formula, space group, system, theory, remark, result
adsorbed SiCl2 on W(110), -, -, r2SCAN+rVV10//rev-vdW-DF2, "the same calculation in rev-vdW-DF2 missed its lab check on binding energies; some starts fell apart, so it may be short-lived", harmonic free energy of adsorption at 10 Pa (200 °C) -2.28 eV; harmonic free energy of adsorption at 10 Pa (300 °C) -2.02 eV; harmonic free energy of adsorption at 10 Pa (400 °C) -1.76 eV
dissociative electron attachment to gas-phase RhCl(NH2) yielding Cl⁻ and Rh(NH2), -, -, ωB97M-V//ωB97X-D3(BJ), not checked against measurements; a ground state's spin is unsure, thermochemical threshold energy at 0 K -0.22 eV
InGaZnO4 in the amorphous phase, -, "Ga atom (with a share of the trapped electrons; neighbours O at 1.94, 1.94, 1.96 and 2.03 Å; nearest metal Ga at 2.49 Å; 2.66 Å from the defect) at an O vacancy holding one H (charge -1; as H on metal; the missing O was bonded to 2 Ga and 1 Zn; nearest metals Ga at 1.9 Å, Zn at 2.1 Å, Ga at 2.7 Å, Ga at 3.1 Å and Zn at 3.4 Å)", HSE06 on r2SCAN geometries, "such values missed their lab check; a learned potential made the glass; it may ionize in a larger cell; metals trap two of the electrons, and in HSE06 such forms are almost never as stable as charge +1", quadrupole coupling C_Q of ⁷¹Ga -17.3 MHz; field-gradient asymmetry η 0.63
clean Mo(110), -, "bis(acetylacetonato)dioxomolybdenum adsorbed on a full inhibitor layer of (dimethylamino)trimethylsilane (bound by SiMe3(NMe2) → SiC5H14N* + ½ H2; 2.0 per nm²), less one molecule per cell,, supercell area of 1.54 nm²", r2SCAN+rVV10, not checked against measurements, molecular adsorption energy (negative if bound) -5.73 eV
HfCl4 adsorbed on β-Si3N4(0001) carrying 6.0 F atoms and 6.0 NH groups per square nanometre, -, "non-dissociative adsorption, θ = 0.67 nm⁻²", RPBE-D3//r2SCAN+rVV10, not checked against measurements, adsorption energy (negative if bound) -0.48 eV
pair of neutral Be and Ru atoms in vacuum, -, "lowest-energy state found, with respect to the isolated atoms", scalar-relativistic MP2, not checked against measurements, interaction energy (1.5 Å apart) 0.050 eV; interaction energy (1.6 Å apart) -1.181 eV; interaction energy (1.8 Å apart) -2.193 eV
gas-phase reaction AlH2(MeCp) → AlH + MeCpH, -, MeCpH: 1-methylcyclopentadiene, PBE0-D3(BJ), "a bond opens before this saddle, over an unknown barrier", magnitude of the transition state's imaginary frequency 634 cm-1; Al-C distance in the transition state (breaking bond) 2.373 Å; Al-H distance in the transition state (breaking bond) 1.798 Å; C-H distance in the transition state (forming bond) 1.344 Å
interstitial O near the interface of amorphous SiO2 on amorphous InGaZnO4, -, "3.2 Å into the amorphous InGaZnO4 from interface 2, bonded to 2 In + 1 O at charge +1, bonded to 3 In + 1 Zn at charge -2", hybrid DFT (HSE06), one site in one model, "net spin moment (charge state 0) 0.00 μB; length of the O atom's shortest bond, to O (charge state 0) 1.457 Å; intrinsic atomic orbital (IAO) charge of the O atom (charge state 0) -0.50 e"
"thermal ALD of NiAl on Al/Ni-terminated NiAl(110) from Ni(EtCp)2, then AlI3, then H2", -, "doses: 10 Pa for 2 s then 100 Pa for 10 s then 100 Pa for 10 s, with 5 s purges", a mean-field microkinetic model on optB88-vdW//rev-vdW-DF2 (worse than guessing on published processes), "this model missed its lab check; growth from the precursor alone may be false; the model has no sink for the precursor's carbon, so any that stays limits growth; unlimited, CVD-like growth from an endless supply of gas, off the film's composition, with solid C favoured", net Al growth per cycle (300 °C) 1.1 atoms/nm²; net Ni growth per cycle (300 °C) 3.2 atoms/nm²
gas-phase dissociative electron attachment e⁻ + AuMe(NH3) → Au(NH3)⁻ (as loosely held pieces) + CH3, -, -, CCSD(T)//ωB97X-D3(BJ), not checked against measurements, thermochemical threshold energy at 0 K 1.33 eV
monoclinic HfO2, P21/c, "C on O's site next to N on O's site, in its lowest form at each charge", DFT (r2SCAN), not checked against measurements, "relaxation volume (charge +1, Fermi level at the valence band top) 1.6 Å³; relaxation volume (charge +1, Fermi level at the conduction band bottom) 2.5 Å³; slope of the formation energy with tensile biaxial strain in the (001) plane (charge +1, Fermi level at the valence band top) 48 meV/%; slope of the formation energy with tensile strain under uniaxial stress along [100] (charge +1, Fermi level at the valence band top) -15 meV/%"
"ZnO:Zr (P63mc, [Zr] = 1.2×10²¹ cm⁻³, 2.78% of Zn sites)", -, "non-SOC calculation, ordered array of neutral impurities, host at its undoped r2SCAN lattice constants", DFT (r2SCAN), the same calculation in HSE06 missed its lab check, rise of the absorption edge (undoped host with as many electrons in rigid bands) 1.891 eV; optical effective mass (undoped host with as many electrons in rigid bands) 0.566 m_e; unscreened plasma energy (undoped host with as many electrons in rigid bands) 2.39 eV
"Si(100)-(2×1) with two F atoms per dimer, one at each end", -, "surface Si atom (bonded to F and 2 Si, and to F of the adsorbate; 1.4 Å below the adsorbate-free surface's top heavy atom; one of 2 alike) beside reacted F2 (split into 2 × F (on Si)), at a coverage of 0.85/nm²", r2SCAN+rVV10, other products may be lower, bond length Si-F 1.60 Å; bond length Si-Si 2.35 Å; bond length Si-F (to the adsorbate) 1.58 Å
clean Ir(111), -, "surface Ir atom (bonded to H and 9 Ir; level with the adsorbate-free surface's top heavy atom; one of 2 alike) beside reacted SiH3(NMe2) (split into C2H6NSi (on Ir) and 3 × H (on Ir)), at a coverage of 0.98/nm²", r2SCAN ΔSCF on r2SCAN+rVV10 geometries, "its lab check passed, but had no case like this; other products may be lower", "core-level Ir 4f7/2 binding energy (from the Fermi level, calibrated to one measured line) 60.35 eV; core-level Ir 4f7/2 binding-energy shift (relative to the substrate's own line) -0.46 eV; initial-state part of the Ir 4f7/2 shift (relative to the substrate's own line) -0.47 eV; final-state (screening) part of the Ir 4f7/2 shift (relative to the substrate's own line) 0.01 eV"
amorphous indium zinc oxide with an atomic In:Zn ratio of 2:1, -, "O atom (bonded to 3 In and 1 Zn at 2.08 to 2.19 Å), melt-quench model no. 1, without defects", r2SCAN with semicore states, such values missed their lab check; a learned potential made the glass, quadrupole coupling C_Q of ¹⁷O 1.50 MHz
gaseous Al(NEtMe)2, -, name: bis(ethylmethylamido)aluminium, ωB97M-V//ωB97X-D3(BJ), -, change in the cation's energy on relaxing from the neutral's geometry -1.50 eV; change in the anion's energy on relaxing from the neutral's geometry -0.40 eV
pair of neutral K and Lu atoms in vacuum, -, "lowest-energy state found, with respect to the isolated atoms", scalar-relativistic ωB97M-V, not checked against measurements, interaction energy (0.7 Å apart) 575.2 eV; interaction energy (0.8 Å apart) 351.3 eV; interaction energy (0.9 Å apart) 219.7 eV; interaction energy (1 Å apart) 142.9 eV; interaction energy (1.1 Å apart) 94.77 eV; interaction energy (1.2 Å apart) 64.54 eV
cubic C, Fd-3m, "substitutional gold, 1×10^20 uncharged defects per cm³, each with 3 unpaired electrons", r2SCAN + T-matrix and Boltzmann transport, this method missed its lab check; leaves out scattering by the defect's spin or reorientation, mean phonon-defect scattering rate from the force-constant change alone (4 THz) 0.22 ns⁻¹; mean phonon-defect scattering rate from the force-constant change alone (6 THz) 1.2 ns⁻¹; mean phonon-defect scattering rate from the force-constant change alone (8 THz) 4.3 ns⁻¹; mean phonon-defect scattering rate from the force-constant change alone (12 THz) 60 ns⁻¹; mean phonon-defect scattering rate from the force-constant change alone (16 THz) 170 ns⁻¹; mean phonon-defect scattering rate from the force-constant change alone (24 THz) 100 ns⁻¹
α-quartz SiO2, P3221, "tin incorporated on the silicon sublattice complexed with an oxygen-site vacancy, charge 0, atom: Sn with 3 O at 1.95 to 1.97 Å and 1 Si at 2.59 Å, part of the defect", PBEsol ΔSCF on r2SCAN geometries, "such values missed their lab check, which had only other elements", core-level Sn 3d binding-energy shift (relative to Sn on Si's site at charge 0) -0.65 eV
gaseous SiS2, -, name: silicon disulfide, ωB97X-D3(BJ), -, zero-point energy 0.119 eV
gaseous Mo(EtCp)⁻, -, "septet, anion of: (ethylcyclopentadienyl)molybdenum", r2SCAN-D4//ωB97X-D3(BJ), "the singlet is spin-contaminated, so the true gap may differ much", electronic energy of the singlet relative to the septet 0.88 eV
gas-phase reaction CH3Br → CH3 + Br, -, -, a collision-limit estimate on r2SCAN-D4//PBE0-D3(BJ) with Lindemann falloff, not checked against measurements, "log10 of an upper bound on the rate constant in s⁻¹ (300 °C, in 100 Pa of N2) -12.8"
vapor-phase elimination of atomic I from ZnFI to give ZnF, -, -, ωB97M-V//ωB97X-D3(BJ), not checked against measurements, bond dissociation energy at 0 K 3.19 eV
CH3C(CH3)OH(a) → CH3C(CH2)OH(a) + H(a) on the Co(0001) facet, -, -, harmonic transition-state theory on rev-vdW-DF2, this method missed its lab check on barriers, "log10 of the forward rate constant in s⁻¹ (200 °C) 9.5; log10 of the forward rate constant in s⁻¹ (300 °C) 10.1; log10 of the forward rate constant in s⁻¹ (400 °C) 10.5; log10 of the backward rate constant in s⁻¹ (300 °C, per site at unit coverages) 4.3"